{"compound": "B2 AlRu", "space_group": "Pm-3m, cubic", "system": "-1% [111] uniaxial strain", "method": "LDA", "lowest optical phonon at the zone centre (negative if imaginary) [cm⁻¹]": 318.6}